{"formula": "ordered ZnS0.5Se0.5", "sg": "P3m1", "case": "under biaxial strain of +2% in the (0001) plane, other dimensions fixed", "xc": "r²SCAN", "lowest zone-centre optic mode frequency (negative when imaginary) [cm⁻¹]": 65.55}
{"formula": "Cd2SSe", "sg": "P3m1", "case": "at 0.5 GPa", "xc": "Stillinger-Weber (force field)", "lowest zone-centre optic mode frequency (negative when imaginary) [cm⁻¹]": 85.10}
{"formula": "cubic strontium titanium trioxide", "case": "+1.5% strain along [111], no Poisson relaxation", "xc": "rev-vdW-DF2", "remark": "doubtful", "lowest zone-centre optic mode frequency (negative when imaginary) [cm⁻¹]": -153.6}
{"formula": "La2Na2Sb2O", "sg": "Imm2", "xc": "MACE-MPA-0 (machine-learned potential)", "lowest zone-centre optic mode frequency (negative when imaginary) [cm⁻¹]": 60.01}